First-principles data

## rhombohedral rubidium potassium lanthanum chloride (RbK2LaCl6) (R3)
r2SCAN+SOC results
valence-band spin splitting: 18 meV
SOC-induced conduction-band spin splitting: 4 meV

## monoclinic C19H13BF2N2O2 (Cc)
r2SCAN+SOC results
valence-band spin splitting: 0.00 meV
SOC-induced conduction-band spin splitting: 0.00 meV